DFT results

Within DFT-PBEsol, LuHf2NbO8 (space group I-4) is found to have a cell volume per atom of 11.3 Å³ per atom.
Within DFT-PBEsol, rhombohedral In₄Al₃NP₆ (space group R3m) (lattice fixed to that of Ga₄Al₃NP₆) (remark: without LO-TO splitting) is found to have a top zone-centre optical mode of 584 cm-1.
orthorhombic Ga₄AlSb₃As₂ (space group Imm2) was studied in AM05, where its cell volume per atom equals 26.4 Å³ per atom.
Within DFT-PBEsol, rhombohedral RbZn₂BO₃Cl₂ (space group R32) (6 GPa) is found to have a calculated E_g (direct) of 3.818 eV.
Within DFT-PBEsol, TiRu3C (space group Pm-3m) (on the lattice of ZrRu3C) is found to have a lowest optical-branch frequency at the BZ center (negative for an imaginary mode) of 79.20 cm-1, a λ_e-ph of 0.258 and a mean free path of electrons at 300 K of 9.858 nm.
In the lab, MgSiO3 (enstatite, Pbca) at ambient pressure shows a band gap of 8.8 eV (300 K, normal-incidence specular reflectance). Within hybrid DFT (HSE06), rhombohedral MgSiO₃ (space group R32) (4 GPa) is found to have a calculated band gap of 7.41 eV.
tetragonal LiBaAs (space group P4/nmm) was studied in hybrid DFT (HSE06), where its calculated band gap equals 0.83 eV.
Within SevenNet-l3i5 (machine-learned potential), G-phase MnAl₁₂ is found to have a cell volume per atom of 16.1 Å³ per atom.
Within DFT (r2SCAN), orthorhombic CsCoS₂ (space group Immm) (uniaxial strain ε = -2.4% along [001]) is found to have a cell volume per atom of 29.0 Å³ per atom.
tetragonal VTaSi (space group P4/nmm) was studied in TM, where its cell volume per atom equals 15.3 Å³ per atom.
tetragonal ZnAlBO₄ (space group I-4) ((001) biaxial strain, ε = +0.8%) was studied in vdW-DF3-opt1, where its calculated E_g (direct) equals 4.247 eV.
tetragonal Rh₂Cu (space group I4/mmm) was studied in TM, where its electronic density of states near the Fermi level (within about 0.2 eV) equals 1.423 states/eV per atom and its average band velocity magnitude at E_F equals 3.198 10⁵ m/s.
Within DFT-PBEsol, Pb2GaNbO6 (space group I4/m) is found to have a cell volume per atom of 12.4 Å³ per atom.
Within PET-OMat-S (machine-learned potential), ScPt6Zn (space group P4/mmm) is found to have a c44 of 97.87 GPa, a ν (Hill average) of 0.343, a polycrystalline longitudinal sound velocity of 4.142 km/s, a shear sound speed (polycrystalline) of 2.024 km/s and an elastic Debye temperature θ_D of 270.9 K.
Within HSE03, tetragonal MnFe₂Co₃ (space group P4/mmm) is found to have a cell volume per atom of 12.0 Å³ per atom.
rhombohedral Sc₂OSeF₂ (space group R-3m) was studied in RS-DDH+SOC, where its calculated E_g (direct) equals 3.002 eV.